According to PBEsol ΔSCF on r2SCAN+rVV10 geometries, a Cl atom (bonded to Hf) of intact adsorbed HfCl4 on clean β-Si₃N₄(0001) slab (surface concentration Γ = 0.67 nm⁻²) (remark: not checked against measurements; the surface is metastable, as it has a lower form; partly dissociated, with a bond stretched by over 18%) has a Cl 2p3/2 CLS vs. Hf-bonded Cl in gas-phase HfCl₄ of -2.28 eV.